Computed values

[HSE03] TiRuRhB (F-43m): calculated bandgap = 0.00 eV
[r2SCAN+rVV10] Br6 Pd1 S2 (P-1), at 4 GPa: calculated bandgap = 0.82 eV
[HSE06] C6 Si3 Ti2 W1 (P3m1), on the lattice of Hf2WSi3C6: calculated bandgap = 0.00 eV
[rVV10] K2 La1 S1 Sb1 Te3 (Pm): calculated bandgap = 1.39 eV
[HSE06] Al2 In3 N2 Sb3 (R3m): calculated bandgap = 0.00 eV
[PBE0] Se1 Te2 Zn3 (C222), +1.5% biaxial strain in the (001) plane: calculated bandgap = 1.57 eV
[HSE06] Al4 C1 Cl6 O1 (R3m): calculated bandgap = 3.35 eV
[rev-vdW-DF2] MgSn5O6 (P4mm), -1% biaxial strain in the (001) plane: calculated bandgap = 0.57 eV
[r²SCAN] Ga1 In1 Mg1 O6 Zn2 (Pm), +1% biaxial strain in the (001) plane: calculated bandgap = 1.34 eV
[HISS] WC-type molybdenum monocarbide: calculated bandgap = 0.00 eV; vs measured: MoC (phase not stated): band gap 0 eV (a metal, no gap)
[HSE12] W2Mn4GeSi (P4/mmm): calculated bandgap = 0.00 eV
[LDA] Cu4 Ti1 Y1 Zr6 (I4mm): calculated bandgap = 0.00 eV